Stillinger-Weber (force field) predicts that Zn6Se5Te [P31m] has a G<sub>Hill</sub> of 31.60 GPa, a Young's modulus E in the Hill approximation of 82.32 GPa, an elastic stiffness c11 of 114.0 GPa, an elastic stiffness c12 of 49.95 GPa, an elastic stiffness c13 of 44.85 GPa and an elastic stiffness c33 of 118.1 GPa.
BLYP predicts that iron replacing aluminum (site 1 of 7) in Co<sub>3</sub>Ni<sub>4</sub>Al<sub>7</sub> [P4mm] (dopant: Fe, 14.3%) has an electronic DOS in a window of about ±0.4 eV centered on the Fermi energy of 0.655 states/eV per atom, a degree of spin polarisation around E<sub>F</sub> of -23.62 %, a total spin moment m<sub>s</sub> of the cell of 3.986 μB and a largest local magnetic moment (spin contribution) of 2.852 μB.
GGA-PBEsol gives a neutral selenium vacancy (site 3 of 5) in a sheet of Hf<sub>3</sub>Zr<sub>2</sub>Se<sub>10</sub> (30 atoms per supercell) (remark: doubtful: the moment doesn't fit the electron count, so bands are partly filled on this k-mesh) a total spin moment m<sub>s</sub> of the cell of 0.667 μB and a largest local magnetic moment (spin contribution) of 0.057 μB.
GGA-PBEsol predicts that a neutral oxygen interstitial in Sc<sub>3</sub>In<sub>3</sub>Al<sub>2</sub>N<sub>8</sub> [P3m1] (32-atom supercell, referenced to the pure elements) has a defect formation enthalpy ΔH<sub>f</sub> of 0.06 eV.
r²SCAN gives a (110)-oriented surface of ScZrRu<sub>2</sub> [Fm-3m] (slab thickness = 9.0 Å) an electronic DOS in a window of about ±0.2 eV centered on the Fermi energy of 0.845 states/eV per atom.
r2SCAN+rVV10 predicts that a neutral indium vacancy (site 3 of 4) in In<sub>4</sub>Ga<sub>2</sub>AsSb<sub>5</sub> [P3m1] (36-atom supercell, referenced to the pure elements) (remark: doubtful) has a defect formation enthalpy ΔH<sub>f</sub> of 1.93 eV.
r²SCAN predicts that chlorine replacing bromine (2-fold site) in KBr<sub>3</sub> (potassium tribromide) [R-3m] (substituted fraction x = 1/24) has a cell length a of 5.291 Å, a c of 23.24 Å, a ⟨d⟩ from the doped site to its 2 NNs of 2.449 Å and a change in average atomic volume of -0.311 %.
r²SCAN gives tin replacing aluminum in Ca<sub>2</sub>MgAl<sub>3</sub> [R-3m] (substituted fraction x = 1/24) a cell length a of 5.795 Å, a c of 14.04 Å, a ⟨d⟩ from the doped site to its 6 NNs of 2.980 Å and a change in average atomic volume of 0.670 %.
HSE predicts that copper replacing palladium (next to 4 In, 6 Pd and 4 Zn) in Pd<sub>3</sub>ZnIn<sub>2</sub> [P4/mmm] (substituted fraction x = 1/12) (remark: doubtful: it includes the strain energy of another functional's geometry) has a substitution energy of 1.19 eV.
rVV10 gives CaBi<sub>2</sub>S<sub>4</sub> [R-3m] an elastic stiffness c13 of 24.66 GPa, an elastic stiffness c33 of 48.67 GPa, an elastic stiffness c44 of 23.16 GPa and a ν<sub>H</sub> of 0.254.
GGA-PBEsol predicts that CaY<sub>2</sub>Te<sub>3</sub> [Immm] has a calculated energy gap of 0.00 eV.
HSE predicts that a (010)-oriented surface of MgMnZn<sub>6</sub> [Amm2] (slab thickness = 8.3 Å) has a calculated energy gap of 0.00 eV.
HSE predicts that a (110)-oriented surface of Fe<sub>8</sub>Zn [I4/mmm] (slab thickness = 11.9 Å) (remark: doubtful: it includes the strain energy of another functional's geometry) has a γ<sub>surf</sub> of 2.19 J/m^2.
r²SCAN gives Ir<sub>8</sub>Te<sub>3</sub>S<sub>9</sub> [P1] an average electron effective mass of 0.86 m0.
GGA-PBEsol predicts that a (001)-oriented surface of LaCrF<sub>6</sub> [Fm-3m] (slab thickness = 8.4 Å) has a γ<sub>surf</sub> of 0.50 J/m^2.
HISS predicts that a neutral Zn-on-V antisite in VZn7 [Fm-3m] (32-atom cell) (remark: doubtful) has a total spin moment m<sub>s</sub> of the cell of 8.905 μB.
GGA-PBEsol predicts that a (111)-oriented surface of EuPd<sub>3</sub> [Pm-3m] (slab thickness = 7.1 Å) has an average nearest-neighbor distance of 2.821 Å, a vertical distance between the film's topmost and bottommost nuclei of 5.203 Å and a minimum nearest-neighbour distance of 2.799 Å.
GGA-PBEsol predicts that GaAl<sub>3</sub>SbPAs<sub>2</sub> [Amm2] has a m<sub>h</sub>* (harmonic average over directions) of 0.172 m0, a G<sub>Hill</sub> of 38.33 GPa, a Young's modulus E in the Hill approximation of 97.02 GPa, a Γ-point frequency of the computational cell's topmost phonon branch of 391.5 cm^-1, a GaAl<sub>3</sub>P<sub>2</sub>As<sub>2</sub>–GaAl<sub>3</sub>Sb<sub>2</sub>As<sub>2</sub> mixing energy (Amm2 endmembers as reference) of 11.10 meV atom⁻¹ and a ν<sub>H</sub> of 0.266.
r2SCAN+D3(BJ)-ATM gives Hf<sub>3</sub>S<sub>2</sub>SeTe<sub>3</sub> [Cm] an electronic DOS in a window of about ±0.2 eV centered on the Fermi energy of 0.087 states/eV per atom.
SevenNet-l3i5 (machine-learned potential) gives Sr2TaNbO7 [Amm2] a Γ-point frequency of the computational cell's topmost phonon branch of 825.2 cm^-1.
SOGGA predicts that a (11-20)-oriented surface of CaNbB<sub>4</sub> [P6/mmm] (slab thickness = 9.3 Å) (remark: doubtful: it includes the strain energy of another functional's geometry) has a γ<sub>surf</sub> of 2.92 J/m^2.
PET-OMat-S (machine-learned potential) predicts that rhodium replacing cobalt in TaRuCoPt [Pmmm] (substituted fraction x = 1/8) has a substitution energy of -0.49 eV.
HSE predicts that a (101)-oriented surface of Nb<sub>4</sub>GaSb<sub>2</sub> [I4/mcm] (slab thickness = 8.9 Å) has an electronic DOS in a window of about ±0.2 eV centered on the Fermi energy of 0.445 states/eV per atom.
HSE gives the (110) surface of YAlC [Cmcm] (16.2 Å film) an electronic DOS in a window of about ±0.2 eV centered on the Fermi energy of 0.287 states/eV per atom.
HISS predicts that a (010)-oriented surface of MnFe<sub>2</sub>Ga [Immm] (slab thickness = 6.0 Å) has an electronic DOS in a window of about ±0.2 eV centered on the Fermi energy of 0.281 states/eV per atom, a degree of spin polarisation around E<sub>F</sub> of -0.50 % and a largest local magnetic moment (spin contribution) of 4.191 μB.
r²SCAN predicts that a neutral native strontium interstitial in SrCa<sub>3</sub>Zn [Cm] (30 atoms per supercell) has a greatest distance moved by any host atom of 3.531 Å.
LDA gives a (0001) slab of NiCu<sub>2</sub>Al<sub>2</sub> (≈10-Å-thick layer, indices in the ordered crystal's lattice basis) an electronic DOS in a window of about ±0.2 eV centered on the Fermi energy of 0.598 states/eV per atom.
r2SCAN+rVV10 gives Tl<sub>2</sub>HfSe<sub>3</sub> [P2<sub>1</sub>/m] a cell length a of 8.145 Å, a lattice parameter b of 3.884 Å, a c of 10.62 Å, a density of 8.217 g cm⁻³, an average nearest-neighbor distance of 2.783 Å and a β (conventional cell) of 97.37 deg.
HISS gives arsenic replacing tellurium (site 1 of 3) in Ga<sub>4</sub>Al<sub>4</sub>Te<sub>3</sub>Se<sub>5</sub> [P3m1] (substituted fraction x = 1/9) (remark: doubtful: the run may have ended in a false, metastable or unconverged electronic or spin state) a calculated maximum gap around the Fermi energy of 1.221 eV, a calculated energy gap between occupied and unoccupied states of 0.000 eV, a total spin moment m<sub>s</sub> of the cell of 0.278 μB and a largest local magnetic moment (spin contribution) of 0.046 μB.
LDA predicts that a two-dimensional (2D) nanosheet of SbAsO<sub>3</sub> [P2<sub>1</sub>/c] (2-layer) has an EA of 2.46 eV.
r²SCAN gives AlSeO<sub>4</sub>F [P-1] a calculated maximum gap around the Fermi energy of 4.467 eV and a calculated energy gap between occupied and unoccupied states of 4.467 eV.
rev-vdW-DF2 gives Ta2WGe3Si3 [C2] an electronic DOS in a window of about ±0.4 eV centered on the Fermi energy of 0.296 states/eV per atom.